Computed values

Compound, Space group, Case, Theory, Remark, Result
ScGeSe2I, I-4m2, -0.8% isotropic strain within the (001) plane, SevenNet-l3i5 (machine-learned potential), -, E_strain 0.794 meV per atom; direction-averaged in-plane stress σip (positive for tension) -0.512 GPa
ordered Ga0.5In0.5P0.5Sb0.5, R3m, +0.8% uniaxial deformation along [0001], rev-vdW-DF2, -, E_strain 0.486 meV per atom; axial stress under uniaxial loading (tensile positive) 0.765 GPa
K2HgO2, I4/mmm, +0.5% uniaxial strain along [110], PBE+SOC, -, E_strain 0.100 meV per atom; axial stress under uniaxial loading (tensile positive) 0.296 GPa
MgZn7O8, Pm, -1.5% uniaxial strain along [001], rigid-ion Morse (force field), -, E_strain 0.829 meV per atom; axial stress under uniaxial loading (tensile positive) -1.499 GPa
MnFeNi, Imm2, "(001) in-plane biaxial strain of +2.4%, no out-of-plane cell relaxation", MEAM (force field), -, E_strain 14.78 meV per atom; direction-averaged in-plane stress σip (positive for tension) 7.873 GPa
Ti4CN3, C2/m, -2% isotropic strain within the (010) plane, GFN1-xTB (tight binding), -, E_strain 9.858 meV per atom; direction-averaged in-plane stress σip (positive for tension) -8.808 GPa
beta-GeTe, -, "(001) in-plane biaxial strain of +3%, no out-of-plane cell relaxation", DFT-PBEsol, doubtful, E_strain 21.89 meV per atom
ordered Sn0.5Ge0.5, R-3m, +3% isotropic strain within the (0001) plane, GFN1-xTB (tight binding), -, E_strain 17.98 meV per atom; direction-averaged in-plane stress σip (positive for tension) 3.313 GPa
Mn2AuZn, P4/mmm, "[001], [110] shear strain component = +1.12%", SevenNet-l3i5 (machine-learned potential), doubtful: it relaxed to a cell whose proportions differ from the given one's by over 8%, E_strain 0.284 meV per atom; τ_shear 0.512 GPa
ZrMo2ReS8, P3m1, +2.4% isotropic strain within the (0001) plane, PBE+D3(BJ), -, E_strain 14.52 meV per atom; direction-averaged in-plane stress σip (positive for tension) 5.451 GPa
hexagonal close-packed Ag, -, "(0001) in-plane biaxial strain of -3%, no out-of-plane cell relaxation", EAM (force field), -, E_strain 26.83 meV per atom; direction-averaged in-plane stress σip (positive for tension) -9.050 GPa
ordered In0.5Ga0.5As0.5Sb0.5, R3m, +1.5% uniaxial deformation along [11-20], PET-MAD-S 1.6 (machine-learned potential), -, E_strain 1.513 meV per atom; axial stress under uniaxial loading (tensile positive) 1.129 GPa
3R-MoSSe, R3m, -2% uniaxial deformation along [11-20], MACE-MPA-0+D3(BJ) (machine-learned potential), -, E_strain 5.647 meV per atom; axial stress under uniaxial loading (tensile positive) -4.900 GPa
ordered W0.5Mo0.5SeTe, P-6m2, "(0001) in-plane biaxial strain of +1.5%, no out-of-plane cell relaxation", PET-OMat-S+D3(BJ) (machine-learned potential), -, E_strain 6.142 meV per atom; direction-averaged in-plane stress σip (positive for tension) 2.842 GPa
rock-salt TiN, Fm-3m, -0.8% uniaxial strain along [001], GFN1-xTB (tight binding), -, E_strain 0.406 meV per atom; axial stress under uniaxial loading (tensile positive) -2.189 GPa
WTeSe, -, "free-standing 2D crystal, +2.25% equibiaxial in-plane strain", DFT-PBEsol, doubtful, E_strain 12.46 meV per atom
MnFe2, P-3m1, -1.5% biaxial strain in the (0001) plane, MACE-MPA-0 (machine-learned potential), -, E_strain 5.208 meV per atom; direction-averaged in-plane stress σip (positive for tension) -5.194 GPa
Ag2PbO2, C2/c, "(001) in-plane biaxial strain of +3%, no out-of-plane cell relaxation", vdW-DF-cx, -, E_strain 10.50 meV per atom; direction-averaged in-plane stress σip (positive for tension) 3.051 GPa
In2PtBi2, C2/c, +1.2% isotropic strain within the (001) plane, PET-OMat-S (machine-learned potential), -, E_strain 1.600 meV per atom; direction-averaged in-plane stress σip (positive for tension) 0.810 GPa
Mg2ZnO3, P-6m2, "ε = +2.4% along [1-100], all other strain components zero", DFT-PBEsol, -, E_strain 3.721 meV per atom; axial stress under uniaxial loading (tensile positive) 4.165 GPa
ordered Sn0.25Si0.25Ge0.5, R-3m, "(0001) in-plane biaxial strain of +2.25%, no out-of-plane cell relaxation", MACE-MPA-0 (machine-learned potential), -, E_strain 10.12 meV per atom; direction-averaged in-plane stress σip (positive for tension) 2.711 GPa
Ta3Ga2, P4/mbm, +1% isotropic strain within the (110) plane, PET-OMat-S (machine-learned potential), -, E_strain 3.391 meV per atom; direction-averaged in-plane stress σip (positive for tension) 3.171 GPa
TaCrMoC3, P3m1, +1% isotropic strain within the (0001) plane, MACE-MPA-0 (machine-learned potential), -, E_strain 3.316 meV per atom; direction-averaged in-plane stress σip (positive for tension) 5.218 GPa
Sn3SSe2, Cmmm, "[100], [001] shear strain component = +1.2%", DFT-PBEsol, -, E_strain 0.208 meV per atom; τ_shear 0.217 GPa
GeSi2N4, Pm, "+1.6% uniaxial strain along [001], other dimensions held", DFT-PBEsol, doubtful, E_strain 3.065 meV per atom
4H-ZnS, P6_3mc, "[11-20], [1-100] shear strain component = +1.5%", MACE-MPA-0 (machine-learned potential), -, E_strain 0.417 meV per atom; τ_shear 0.440 GPa
ordered W0.5Mo0.5Te2, P-6m2, +1.6% uniaxial deformation along [1-100], r2SCAN+rVV10, -, E_strain 2.491 meV per atom; axial stress under uniaxial loading (tensile positive) 1.920 GPa
Sb2Te3, R-3m, +2% isotropic strain within the (0001) plane, PBE+D3(BJ), -, E_strain 5.272 meV per atom; direction-averaged in-plane stress σip (positive for tension) 1.325 GPa
CoPt2Ni, Cm, -1% uniaxial deformation along [100], EAM (force field), -, E_strain 0.763 meV per atom; axial stress under uniaxial loading (tensile positive) -1.939 GPa
rocksalt LiCl, Fm-3m, -2% isotropic strain within the (001) plane, PBE+D4, -, E_strain 3.060 meV per atom; direction-averaged in-plane stress σip (positive for tension) -1.572 GPa
ordered Ge0.25Si0.75O2, C2, -2% uniaxial deformation along [001], DFT (LDA), -, E_strain 0.818 meV per atom; axial stress under uniaxial loading (tensile positive) -0.951 GPa
In5GaAs6, Cm, +1.2% isotropic strain within the (001) plane, AM05, -, E_strain 2.835 meV per atom; direction-averaged in-plane stress σip (positive for tension) 1.349 GPa